Crystal, System, Method, Remark, Result
the reaction MoO2Br* → MoO2* + Br* on Mo(111), -, rev-vdW-DF2, this method missed its lab check, "E_TS − E_IS, with the adsorbed reactant as initial state 0.21 eV"
the reaction Al(acac)(CH3)* → Al(acac)* + CH3* on Ru(0001), acac: acetylacetonate, RPBE//rev-vdW-DF2, -, "E_TS − E_IS, with the adsorbed reactant as initial state 0.87 eV"
"MoSi2(10-11) surface reaction SiH2I2* → SiH2I* + I* (hexagonal crystal structure, Si-terminated slab)", -, r²SCAN+rVV10//rev-vdW-DF2, the same calculation in rev-vdW-DF2 missed its lab check; the surface itself rearranges, "E_TS − E_IS, with the adsorbed reactant as initial state 0.36 eV; energy of the activated complex relative to the reactant in the gas phase -0.27 eV"
the reaction cyclo[CCHCH2CHCHCHCH2CH]* → cyclo[CCCH2CHCHCHCH2CH]* + H* on Rh(111), -, r²SCAN+rVV10//rev-vdW-DF2, the same calculation in rev-vdW-DF2 missed its lab check; the slab's lower magnetic state isn't used, "E_TS − E_IS, with the adsorbed reactant as initial state 0.46 eV"
CH2CCCHCHC(ads) → CHCCCHCHC(ads) + H(ads) on the Ir(211) surface, -, rev-vdW-DF2, this method missed its lab check, "E_TS − E_IS, with the adsorbed reactant as initial state 0.73 eV"
Al(CH3)Cl(ads) → AlCl(ads) + CH3(ads) on mixed-terminated (Al/Ni) NiAl(110), -, RPBE//rev-vdW-DF2, -, "E_TS − E_IS, with the adsorbed reactant as initial state 0.86 eV"